First-principles data

When BaAg<sub>5</sub>In [I-4m2] is calculated with DFT (r2SCAN), the Drude plasma frequency is 4.12 eV, the rms band velocity at the Fermi level is 6.83 ×10⁵ m/s, the ρ<sub>0λ</sub> product is 21.6 ×10⁻¹⁶ Ω m², the ω<sub>p</sub>,min is 4.12 eV, the ω<sub>p</sub>,max is 4.13 eV and the ρ<sub>0λ</sub> along the best axis is 21.4 ×10⁻¹⁶ Ω m².
We ran DFT (r2SCAN) on Zr<sub>5</sub>SiBi<sub>3</sub> [P6<sub>3</sub>/mcm] and found that its Drude plasma frequency is 2.35 eV, its rms band velocity at the Fermi level is 3.18 ×10⁵ m/s, its ρ<sub>0λ</sub> product is 31.8 ×10⁻¹⁶ Ω m², its ω<sub>p</sub>,min is 1.95 eV, its ω<sub>p</sub>,max is 2.98 eV and its ρ<sub>0λ</sub> along the best axis is 20.7 ×10⁻¹⁶ Ω m².
We ran DFT (r2SCAN) on K<sub>3</sub>Nb<sub>8</sub>O<sub>21</sub> [P6<sub>3</sub>/mcm] and found that its Drude plasma frequency is 1.48 eV, its rms band velocity at the Fermi level is 2.50 ×10⁵ m/s, its ρ<sub>0λ</sub> product is 66.7 ×10⁻¹⁶ Ω m², its ω<sub>p</sub>,min is 1.33 eV, its ω<sub>p</sub>,max is 1.73 eV and its ρ<sub>0λ</sub> along the best axis is 63.7 ×10⁻¹⁶ Ω m².
We ran r2SCAN+U on Cu<sub>3</sub>ZnCo<sub>4</sub>O<sub>12</sub> [Im-3] and found that its Drude plasma frequency is 1.53 eV, its rms band velocity at the Fermi level is 1.56 ×10⁵ m/s, its ρ<sub>0λ</sub> product is 34.2 ×10⁻¹⁶ Ω m² and its degree of spin polarization of the current is -33 %.